At the PBEsol on HSE06 geometries level, Al on Hf's site in monoclinic HfO2 (P21/c) (charge +1, spin 1, about C1 symmetry, nucleus: O with 3 Hf at 2.03 to 2.18 Å, 2.71 Å from the atom with the most spin) (remark: a lower, rearranged state exists) shows an a_iso(¹⁷O) of -3.99 MHz, an axial component of the ¹⁷O hyperfine tensor, (A∥ − A_iso)/2 of -6.66 MHz and a N↑ − N↓ in the atom's Voronoi cell of 0.087 electrons.

At the HSE06 level, Fe on Si's site in alpha-quartz SiO2 (P3221) (charge 0, spin 2, about C2 symmetry, nucleus: O with 2 Si at 1.61 Å, 4.03 Å from the atom with the most spin, mean of 2 alike) shows an a_iso(¹⁷O) of -0.34 MHz, an axial component of the ¹⁷O hyperfine tensor, (A∥ − A_iso)/2 of -0.41 MHz, an eQV_zz/h at the ¹⁷O nucleus of -5.17 MHz, an asymmetry parameter η of 0.28, a N↑ − N↓ in the atom's Voronoi cell of 0.006 electrons and a p-orbital spin population in the atom's PAW sphere of 0.005 electrons.

According to HSE06, interstitial oxygen adjacent to interstitial hydrogen in baddeleyite (ZrO2) (charge 0, spin 1/2, about C1 symmetry, nucleus: O with 1 O at 2.04 Å, 3 Zr at 2.20 to 2.22 Å and 1 H at 2.31 Å, with the most spin) (remark: this charge is never the stable one) has an a_iso(¹⁷O) of -47.8 MHz, an axial component of the ¹⁷O hyperfine tensor, (A∥ − A_iso)/2 of -112 MHz, an eQV_zz/h at the ¹⁷O nucleus of -10.4 MHz, an asymmetry parameter η of 0.17, a N↑ − N↓ in the atom's Voronoi cell of 0.689 electrons and a site-projected net spin of s character (PAW sphere) of 0.011 electrons.

At the DD-PBE0 on HSE06 geometries level, phosphorus on the aluminum site in alpha-Al2O3 (R-3c, rhombohedral) (charge -3, spin 1/2, about C1 symmetry, nucleus: O with 3 Al at 1.77 to 1.83 Å, 2.38 Å from the atom with the most spin) (remark: this charge is never the stable one) shows an a_iso(¹⁷O) of -80.2 MHz, an axial component of the ¹⁷O hyperfine tensor, (A∥ − A_iso)/2 of -12.5 MHz, an eQV_zz/h at the ¹⁷O nucleus of 3.60 MHz and a N↑ − N↓ in the atom's Voronoi cell of 0.081 electrons.

According to DD-PBE0 on HSE06 geometries, an oxygen-site vacancy adjacent to an oxygen-site vacancy in monoclinic HfZrO4 (Pc, monoclinic) (polar orthorhombic phase, Hf and Zr in alternate (001) planes, charge -1, spin 1/2, on the O site with 2 Hf and 2 Zr at a mean 2.19 Å and the O site with 2 Hf and 2 Zr at a mean 2.19 Å, about C1 symmetry, nucleus: O with 2 Hf at 2.04 to 2.13 Å and 1 Zr at 2.16 Å, 3.22 Å from the atom with the most spin) (remark: this charge is never the stable one) has an a_iso(¹⁷O) of -7.81 MHz, an axial component of the ¹⁷O hyperfine tensor, (A∥ − A_iso)/2 of -1.83 MHz, an eQV_zz/h at the ¹⁷O nucleus of 1.31 MHz and a N↑ − N↓ in the atom's Voronoi cell of 0.026 electrons.

According to PBEsol on HSE06 geometries, O on N's site in Si2N2O (Cmc21) (charge 0, spin 1/2, about C1 symmetry, nucleus: O with 2 Si at 1.62 to 1.63 Å, 4.4 Å from the atom with the most spin) (remark: this charge is never the stable one) has an a_iso(¹⁷O) of -6.08 MHz, an axial component of the ¹⁷O hyperfine tensor, (A∥ − A_iso)/2 of -0.87 MHz, an eQV_zz/h at the ¹⁷O nucleus of -5.20 MHz and a N↑ − N↓ in the atom's Voronoi cell of 0.006 electrons.

At the r2SCAN on HSE06 geometries level, magnesium on the titanium site in rutile TiO2 (P42/mnm, tetragonal) (charge -1, spin 1/2, about Cs symmetry, nucleus: O with 1 Mg at 2.08 Å and 2 Ti at 2.08 to 2.10 Å, with the most spin) (remark: this charge is never the stable one; in a test radical the isotropic part was over 25% off the all-electron value) shows an a_iso(¹⁷O) of -96.2 MHz and an axial component of the ¹⁷O hyperfine tensor, (A∥ − A_iso)/2 of -120 MHz.